Calculated properties

| Compound | Symmetry | System | Functional | Result |
|---|---|---|---|---|
| V4Mo3 | R-3m, rhombohedral | manganese substitutional on vanadium (site 1 of 2), 1 in 16 | LDA | D(E) averaged from about 0.4 eV below to about 0.4 eV above EF 0.819 states/eV per atom |
| MoZn3 | Pm-3m, cubic | neutral carbon interstitial, 32-atom cell | SOGGA11 | D(E) averaged from about 0.4 eV below to about 0.4 eV above EF 0.378 states/eV per atom |
| ordered Ga0.5Al0.5As0.5Sb0.5(100) | Pmm2, orthorhombic | 18.8 Å film | PBEsol | calculated smallest valence-to-conduction band gap at the same k-point 0.582 eV |
| MgSc2Al9 | P4/mmm, tetragonal | tungsten substitutional on scandium, 1 in 8 | HISS | D(E) averaged from about 0.4 eV below to about 0.4 eV above EF 0.311 states/eV per atom |
| VSn2(101) | I4/mcm, tetragonal | 10.3 Å film | PBEsol | surface energy 1.11 J/m² |
| ZrS2 | Fd-3m | (001) surface, 7.7 Å film | HISS | calculated smallest valence-to-conduction band gap at the same k-point 1.847 eV |
| Rb2Cu2HfTe4 | C2/m | - | TM | D(E) averaged from about 0.2 eV below to about 0.2 eV above EF 0.112 states/eV per atom |
| FeCoPt | Imm2 | (100) surface, 6.6 Å film | PBEsol | work function 4.62 eV |
| BaP2O4H4 | Ccce | - | HSE06+D3(BJ) | calculated widest band gap in the vicinity of the Fermi level 6.564 eV; calculated HOMO-LUMO energy gap ΔEHL 6.564 eV |
| ordered Hf0.5Zr0.5Zn2 | - | (100) surface slab, about 8 Å thick ({11-20} on the underlying hexagonal axes), with Li for the outermost Zn | optB88-vdW | D(E) averaged from about 0.2 eV below to about 0.2 eV above EF 0.982 states/eV per atom |
| Zr4NS | - | (110) surface slab, about 8 Å thick ({100} on the underlying tetragonal axes) | r²SCAN | D(E) averaged from about 0.2 eV below to about 0.2 eV above EF 0.916 states/eV per atom |
| YTaGe | P4/nmm, tetragonal | antimony substitutional on germanium, 1 in 8 | rev-vdW-DF2 | D(E) averaged from about 0.4 eV below to about 0.4 eV above EF 0.750 states/eV per atom |